Calculated properties

compound  case  functional  remark  shortest bond length between an F atom of the adsorbate and an W atom of the surface [Å]  shortest bond length between an C atom of the adsorbate and an W atom of the surface [Å]  largest C-F bond length change upon adsorption [Å]  largest change in C-C bond length on adsorption [Å]
hexafluorobutadiene adsorbed on bare W(110)  undissociated, 0.88 molecules/nm²  r²SCAN+rVV10  at best metastable, as a reacted form is lower in r2SCAN+rVV10  2.24  2.19  0.193  0.180